formula, space group, functional, remark, mixing enthalpy with respect to Amm2 Y4S3O4 and Amm2 Lu4S3O4 [meV atom⁻¹]
Y2Lu2S3O4, "Amm2, no. 38", WC, doubtful: it includes the strain energy of another functional's geometry, -0.903